A Zn dopant on an Ag site in AlHg₂AgS₄ [I4̄2m] (1 in 5) was studied in HSE06 hybrid DFT (remark: doubtful: it includes the strain energy of another functional's geometry), where its substitution energy equals 0.12 eV. Within PET-OMat-S (machine-learned potential), a Rh dopant on a Hf site in cubic trihafnium tetranitride [I4̄3d] (1 in 12) is found to have a substitution energy of 6.23 eV. Within r2SCAN+SOC, Si substituting for Ge in Ca3PdGa3Ge2 [P31m] (1 in 6) (remark: doubtful: it includes the strain energy of another functional's geometry) is found to have a substitution energy of 0.38 eV. Within DFT (PBEsol), a P dopant on an O site (next to 2 Pt and 1 Ti) in PtTiO₄ [I4₁md] (1 in 24) is found to have a substitution energy of 3.42 eV. A Ca dopant on a Bi site in tetragonal zircon bismuth vanadium tetraoxide [I4₁/amd] (1 in 6) was studied in PET-MAD-S 1.6 (machine-learned potential), where its substitution energy equals -3.62 eV. An Y dopant on a La site in Pt₄La₃ [R3̄] (1 in 12) was studied in PET-MAD-S 1.6 (machine-learned potential), where its substitution energy equals -0.08 eV. A P dopant on a Si site in ordered Ge₀.₉Si₀.₁ [I4̄] (1 in 4) was studied in PET-OMAD-S (machine-learned potential), where its substitution energy equals 0.25 eV. An Al dopant on a B site in Rh₆Fe₂B [Fm3̄m] (1 in 4) was studied in DFT (PBEsol), where its substitution energy equals 3.97 eV. Se substituting for Hg in Cu2HgSiS4 [Pmn21] (1 in 4) was studied in r2SCAN meta-GGA, where its substitution energy equals 2.14 eV. Within BEEF-vdW, Sb substituting for Ge (site 1 of 3) in Ge5Te6 [C2/m] (1 in 15) (remark: doubtful: it includes the strain energy of another functional's geometry) is found to have a substitution energy of -0.33 eV. Within r2SCAN meta-GGA, a Cu dopant on a Nb site in WC-type niobium(III) nitride (1 in 18) is found to have a substitution energy of 4.09 eV. Zr substituting for Al (site 2 of 2) in CaAl2O4 [P21/m] (1 in 8) was studied in HSE06 hybrid DFT, where its substitution energy equals 3.09 eV. Ta substituting for Hf in HfGe2 [C2/c] (1 in 10) was studied in r2SCAN+SOC (remark: doubtful: it includes the strain energy of another functional's geometry), where its substitution energy equals 1.53 eV. Within DFT-LDA, an Al dopant on a Ge site in YMgGe [I4/mmm] (1 in 10) (remark: doubtful: it includes the strain energy of another functional's geometry) is found to have a substitution energy of 1.43 eV. An Ag dopant on a Cu site in stannite CdCu₂SiTe₄ [I4̄2m] (1 in 8) was studied in DFT-LDA, where its substitution energy equals 0.09 eV. A Hf dopant on a Ti site in In₂Cu₄TiMg [P4/mmm] (1 in 4) was studied in AM05 (remark: doubtful: it includes the strain energy of another functional's geometry), where its substitution energy equals -0.17 eV. Within r2SCAN+rVV10, a Se dopant on a S site (site 3 of 4) in SnWS₄ [P3̄m1] (1 in 24) is found to have a substitution energy of 0.34 eV. Within DFT (PBEsol), a Si dopant on a Ge site in NiSr₂Ge [R3m] (1 in 7) is found to have a substitution energy of 0.10 eV. Hf substituting for Ti in TiPd2 [I4/mmm] (1 in 9) was studied in r2SCAN meta-GGA, where its substitution energy equals -0.46 eV. Sn substituting for P (site 3 of 3) in Ga3Al2P5 [C2] (1 in 15) was studied in optB86b-vdW (remark: doubtful: it includes the strain energy of another functional's geometry), where its substitution energy equals 2.46 eV. A Ni dopant on a S site in β-gallium monosulfide (1 in 16) was studied in HSE06 hybrid DFT (remark: doubtful: it includes the strain energy of another functional's geometry), where its substitution energy equals 3.18 eV. In substituting for Al (site 2 of 2) in Ga2AlAs3 [R3] (1 in 4) was studied in HSE06 hybrid DFT (remark: doubtful: it includes the strain energy of another functional's geometry), where its substitution energy equals 0.65 eV. An Ir dopant on a Sn site in LN-type zinc tin trioxide (1 in 8) was studied in r2SCAN meta-GGA, where its substitution energy equals 3.82 eV. An Al dopant on a Pb site in rutile plumbic oxide (1 in 8) was studied in r2SCAN meta-GGA, where its substitution energy equals -3.25 eV. Within vdW-DF-cx, an In dopant on a Sn site in a sheet of Pt₂SnSe₆ (1 in 4) (remark: doubtful: it includes the strain energy of another functional's geometry) is found to have a substitution energy of 0.77 eV. Within r2SCAN+rVV10, a Pd dopant on a Co site in A15 CoV₃ (1 in 8) is found to have a substitution energy of 0.15 eV. A Mg dopant on a Pt site in Pt₃V [Pm3̄m] (1 in 24) was studied in DFT (PBEsol), where its substitution energy equals -0.20 eV. A K dopant on a Ba site (5-fold site) in Ba₂OFAt [C2/m] (1 in 12) was studied in HSE06 hybrid DFT (remark: doubtful: it includes the strain energy of another functional's geometry), where its substitution energy equals 4.17 eV. A Mg dopant on a Zn site (9-fold site) in Al₇Zn₄Y₃ [C2/m] (1 in 12) was studied in r2SCAN+SOC (remark: doubtful: it includes the strain energy of another functional's geometry), where its substitution energy equals 0.88 eV. V substituting for Mo in MoAl5 [P6322] (1 in 6) was studied in MACE-MPA-0 (machine-learned potential), where its substitution energy equals 0.62 eV. Within DFT (PBEsol), Cs substituting for Rb in RbNaMg2P2 [P4mm] (1 in 8) is found to have a substitution energy of 0.05 eV. A Na dopant on a Ru site in Al₃Ru₂ [I4/mmm] (1 in 10) was studied in DFT (PBEsol), where its substitution energy equals 3.39 eV.